Computed values

compound & space group & case & functional & ΔV/V$_{0}$ [%] \\
\hline
tungsten digermanide & I4/mmm & under 1.5 GPa pressure & PBEsol & -0.767 \\
Ag$_{3}$CuCl$_{2}$Br$_{2}$ & R-3m & under 2 GPa pressure & PBE & -4.180 \\
PbTiN$_{2}$ & R-3m & under 8 GPa pressure & PBE & -4.549 \\
Pb$_{2}$ZnS$_{2}$Te & I4mm & under 6 GPa pressure & PBE & -11.52 \\
tellurium diiodide & P4$_{2}$/mnm & under 1 GPa pressure & PBE+D3(BJ) & -7.412 \\
MgZnPI & P3m1 & at 8 GPa & PBEsol & -18.32 \\
ZnHfP$_{2}$ & R3m & under 4 GPa pressure & PBE & -5.530 \\
BaMgC2O6 & R-3c & at 12 GPa & PBE & -13.21 \\
C36 NbCo$_{2}$ & P6$_{3}$/mmc & under 5 GPa pressure & r2SCAN & -1.863 \\
hexagonal copper(II) selenide & - & under 3 GPa pressure & PBEsol & -3.505 \\
CaFe$_{2}$HfO$_{6}$ & R32 & under 3 GPa pressure & PBEsol & -1.782 \\
TaSbO5 & I4mm & at 2 GPa & r2SCAN & -1.499 \\
Co2HfSi2 & I4/mmm & at 12 GPa & PBE & -5.394 \\
SnZnO$_{2}$ & P4mm & under 6 GPa pressure & PBE+D3(BJ) & -15.01 \\
PbSiCSn & R3m & under 1.5 GPa pressure & rev-vdW-DF2 & -2.343 \\
RuNiSi$_{4}$ & R-3m & under 8 GPa pressure & PBEsol & -4.255 \\